{"compound": "InAl2P2As", "space_group": "P3m1, no. 156", "method": "HSE06@PBE", "computed smallest direct gap [eV]": 2.468}
{"compound": "TiSn2S3Se3", "space_group": "P3m1, no. 156", "system": "neutral antisite S on the Sn sublattice (site 1 of 2), 36-atom cell", "method": "LDA", "computed highest occupied to lowest unoccupied eigenvalue gap [eV]": 0.127}
{"compound": "Zr2Ti2GaAl3", "space_group": "P2/m, no. 10", "method": "r2SCAN", "formation energy per atom [eV/atom]": -0.45}
{"compound": "orthorhombic platinum monosilicide(010) surface", "space_group": "Pnma, no. 62", "system": "7.3 Å film", "method": "optB86b-vdW", "work function Φ [eV]": 5.05, "measured": "PtSi (Pnma): work function = 4.97 eV"}
{"compound": "Al4PAs2Sb", "space_group": "Cmmm", "method": "r2SCAN", "calculated density [g/cc]": 4.506, "mean NN distance [angstrom]": 2.597, "lattice parameter a [angstrom]": 7.686, "b-axis lattice constant [angstrom]": 10.66, "c lattice constant [angstrom]": 3.692, "average distance between Al and its 6 nearest neighbours [angstrom]": 2.668}
{"compound": "CaCo2As2", "space_group": "I4/mmm", "system": "(100) surface, 8.0 Å film", "method": "PBE", "DOS within ~0.2 eV of E_F [states/eV per atom]": 0.668, "maximum spin magnetic moment on a single atom [Bohr magnetons]": 0.000}
{"compound": "MgSnO2", "space_group": "Pm, no. 6", "system": "neutral antisite Mg on the Sn sublattice (site 1 of 3), 24-atom cell, from the pure elements", "method": "SevenNet-0+D3(BJ) (machine-learned potential)", "remark": "doubtful: it relaxed to a cell whose proportions differ from the given one's by over 8%", "ΔE_f [eV]": -1.93}
{"compound": "cobalt distannide(101) surface", "space_group": "I4/mcm, no. 140", "system": "8.2 Å film", "method": "PBEsol", "computed band gap [eV]": 0.00}